DFT results

Crystal, Symmetry, System, Functional, Remark, Result
an intermediate of the gas-phase ligand exchange SnCl2 + SiF4 → SnClF + SiClF3, -, "singlet, with both the old and the new bonds", r2SCAN-D4//ωB97X-D3(BJ), not checked against measurements, enthalpy at 298 K relative to the separated reactants 46.0 kJ/mol
elementary step CHCHCH* + * → C2H2* + CH* on Ir(100), -, -, rev-vdW-DF2, -, C-C distance in the transition state (breaking bond) 2.02 Å; magnitude of the transition state's imaginary frequency (rigid slab) 326 cm-1; net Bader charge on the adsorbate in the transition state -0.51 e; zero-point correction to the forward barrier -0.08 eV
hafnon (HfSiO4), -, "N_O–Si_Hf pair, charge +1, atom: O with 1 N at 1.52 Å, 1 Si at 1.70 Å and 1 Hf at 2.29 Å, 1.5 Å from the defect", r2SCAN meta-GGA, -, Bader charge of O (ground state) -1.07 e; change in the Bader charge of O (from the perfect crystal) 0.41 e
zinc-blende GaP, -, "Mg_Ga–Si_Ga pair, charge 0, atom: Mg with 4 P at 2.45 to 2.50 Å, part of the defect", r2SCAN ΔSCF, "such values missed their lab check, which had only other elements; one k-point can split like atoms by about 0.3 eV; the frozen core may make Mg's shifts 10 to 20% too large", core-level Mg 2p binding-energy shift (relative to Mg on Ga's site at charge -1) 0.38 eV; initial-state part of the Mg 2p shift (relative to Mg on Ga's site at charge -1) 0.37 eV; final-state (screening) part of the Mg 2p shift (relative to Mg on Ga's site at charge -1) 0.01 eV
Mn replacing Si at the Ti-terminated TiN(111)/C54 TiSi2(001) coincidence interface, -, "1.38 nm² per solute atom, 7:19 coincidence of surface unit cells, 4.2° in-plane rotation, strain in TiN of -3.1% and -3.6%, a-axis shortest and c-axis longest", r2SCAN meta-GGA, "not checked against measurements; an idealized interface, with no sites tried inside the TiN; may depend strongly on the coverage; the host has moments that may be an artifact; the interface was relaxed in a higher electronic state; the conductor would break within itself first", free-surface segregation energy from a substitutional site in bulk TiSi2 (negative if bound) (solute on the TiN fracture surface) -0.49 eV
"third transition state in the aqueous cleavage of the Si-Si bond of SiHF-Si on an edge of a ten-atom cage cut from silicon and capped with H, as on a (100) face (a cluster model of silicon) by OH⁻ with N(CH3)4⁺", -, "3 further explicit waters, etchant at 1 mol/L, its parts already together, associative path; at this point: H transfer", B3LYP-D4/C-PCM, -, Si-Si distance (bond to the leaving group) 4.223 Å; magnitude of the imaginary frequency 1030 cm-1
α-Al2O3, R-3c, "interstitial Ni, charge -1, spin 1/2, about C1 symmetry, nucleus: Ni with 3 O at 1.97 to 2.22 Å and 4 Al at 2.18 to 2.28 Å, part of the defect and with the most spin", HSE06 hybrid DFT, transition-metal guests' couplings missed their lab check; this charge is never the stable one, isotropic ⁶¹Ni hyperfine coupling a -784 MHz; axial ⁶¹Ni hyperfine coupling b (A∥ = a + 2b) -16.2 MHz
β-phase Si3N4 (0001) surface with areal densities of 6.0 NH2/nm² and 6.0 NH/nm², -, "band of the symmetric Si-O stretch of O bonded to C and Si (mixed with the Si-C stretch of CH2 bonded to C and Si; skeletal bend at Si bonded to C, N and two O; the higher in wavenumber of 2 such; one mode per cell) at the reacting site after the step N-H* + Si(nPr)(OMe)3 → N-Si(nPr)(OMe)2* + MeOH, A_cell = 1.5 nm²", rev-vdW-DF2, such values missed their lab check in r2SCAN+rVV10; the product may have lower forms, harmonic wavenumber 744 cm-1